Simulation summary

Al4Ta2C5 (C2/m), neutral Vac_C (next to 4 Al), simulation box of 33 atoms
functional: r²SCAN+SOC
average DOS within approximately ±0.4 eV of the Fermi level: 0.124 states/eV per atom

VRh3 (Pm-3m), Ta substituting for V, 1 in 8
functional: PBEsol
average DOS within approximately ±0.4 eV of the Fermi level: 0.710 states/eV per atom

Y2Pd3RhGe4 (C222), In substituting for Pd (4-fold site), 1 in 9
functional: HSE06
average DOS within approximately ±0.4 eV of the Fermi level: 0.395 states/eV per atom

Ba2ZnAl7 (P-4m2), neutral Al interstitial, 40-atom cell
functional: optPBE-vdW
average DOS within approximately ±0.4 eV of the Fermi level: 0.302 states/eV per atom

HfZrTi4N6 (P3m1), C_N (site 2 of 6), 1-in-24 replacement
functional: r²SCAN
average DOS within approximately ±0.4 eV of the Fermi level: 0.384 states/eV per atom

Ca2Ag3Ga4Al (P-4m2), neutral Al_Ca, simulation box of 30 atoms
functional: vdW-DF-C09
average DOS within approximately ±0.4 eV of the Fermi level: 0.403 states/eV per atom

CaGe2 (P-3m1), neutral Vac_Ca (8-fold site), simulation box of 36 atoms
functional: r²SCAN+SOC
average DOS within approximately ±0.4 eV of the Fermi level: 0.143 states/eV per atom

La2Ir3CuAl4 (C222)
functional: optB88-vdW
average DOS within approximately ±0.4 eV of the Fermi level: 0.683 states/eV per atom

SrFe2PAs (I4mm)
functional: HSE06
average DOS within approximately ±0.4 eV of the Fermi level: 0.367 states/eV per atom

MgZr6Al (P4/mmm)
functional: optB88-vdW
average DOS within approximately ±0.4 eV of the Fermi level: 0.989 states/eV per atom

β-Yb2Si2O7, N_O (site 1 of 3), 14.3% N doping
functional: LDA
average DOS within approximately ±0.4 eV of the Fermi level: 0.467 states/eV per atom

SrCa2YSe4 (P2/m)
functional: vdW-DF-cx
average DOS within approximately ±0.4 eV of the Fermi level: 0.278 states/eV per atom

Ti2IrPdCu2Al2 (P-4m2), Li_Pd, 1-in-4 replacement
functional: r²SCAN+rVV10
average DOS within approximately ±0.4 eV of the Fermi level: 0.512 states/eV per atom

Ti4Zn (I4/mmm), neutral Ti vacancy (next to 12 Ti), 25-atom cell
functional: LDA
average DOS within approximately ±0.4 eV of the Fermi level: 1.270 states/eV per atom

Y4Ir4Ga (C2/m)
functional: BEEF-vdW
average DOS within approximately ±0.4 eV of the Fermi level: 0.588 states/eV per atom

MgAg3ZnGa (P21/m), neutral Ag-on-Zn antisite, 36-atom cell
functional: PBEsol
average DOS within approximately ±0.4 eV of the Fermi level: 0.260 states/eV per atom